At the r2SCAN+rVV10 level, BaLaAgBr6 (space group P-6) shows a density ρ of 5.35 g cm⁻³, a decomposition energy (negative if stable) of 22 meV per atom and a cohesive energy of 4.01 eV atom⁻¹.